Sc2InGaO6 [R3], point defect Ge_Ga, 1 of 4 replaced by GGA-PBE (remark: doubtful: it includes the strain energy of another functional's geometry) => substitution energy 2.2 eV
Hf2ZrSSe5 [P3m1], point defect Nb_Hf (site 1 of 2), 1 of 14 replaced by PBE+D3(BJ) => lattice parameter along the a axis 3.693 Å, c-axis length 18.05 Å, average of the 6 shortest interatomic distances from the doping site 2.623 Å, relative change in mean atomic volume -0.830 %